DFT results

compound  space group  system  method  remark  result
Zn2Cu4SiGeS8  No. 5  +3% uniaxial strain along [010], other dimensions held  MACE-MPA-0 (machine-learned potential)  -  elastic strain energy 5.053 meV atom⁻¹; uniaxial stress (tension positive) 2.834 GPa
TiW2Al5  P4/mmm  +1% uniaxial strain along [110], other dimensions held  MACE-MPA-0 (machine-learned potential)  -  elastic strain energy 1.383 meV atom⁻¹; uniaxial stress (tension positive) 2.922 GPa
Sn4CdSe5  No. 87  -0.75% biaxial strain in the (001) plane  PET-OMAD-S (machine-learned potential)  -  elastic strain energy 1.297 meV atom⁻¹; mean in-plane normal stress in the tension-positive convention -1.096 GPa
SnMg2Se4  No. 227  +0.8% biaxial strain in the (001) plane  MS0  -  elastic strain energy 0.667 meV atom⁻¹; mean in-plane normal stress in the tension-positive convention 0.573 GPa
Sn3S2Te4  No. 156  +4.5% uniaxial strain along [11-20]  rev-vdW-DF2  doubtful  elastic strain energy 2.778 meV atom⁻¹
Ga4CoMn3  No. 123  +2% biaxial strain in the (110) plane, other dimensions held  DFT-PBEsol  doubtful  elastic strain energy 10.44 meV atom⁻¹
ZnK2Rb2P2  No. 166  +1.2% uniaxial strain along [1-100]  DFT-r2SCAN  -  elastic strain energy 0.362 meV atom⁻¹; uniaxial stress (tension positive) 0.289 GPa
stannite HgCu2GeS4  -  -1% biaxial strain in the (100) plane  PET-OMat-S (machine-learned potential)  -  elastic strain energy 0.876 meV atom⁻¹; mean in-plane normal stress in the tension-positive convention -0.688 GPa